C10H11NOS (P-1) was studied in r2SCAN+rVV10, where its absolute value of the nuclear quadrupole coupling constant of nitrogen equals 4.04 MHz, its position of the highest-frequency peak in the nitrogen NQR spectrum equals 3.20 MHz, its V_zz at the S nucleus equals 16.0 ×10²¹ V/m², its electric field gradient asymmetry η at the sulfur nucleus equals 0.52, its absolute value of the nuclear quadrupole coupling constant of sulfur equals 26.9 MHz and its position of the highest-frequency peak in the sulfur NQR spectrum equals 14.0 MHz. Mg2Hf3Zr2 (Cmmm) was studied in r2SCAN, where its absolute value of the nuclear quadrupole coupling constant of zirconium equals 6.35 MHz and its position of the highest-frequency peak in the zirconium NQR spectrum equals 1.87 MHz.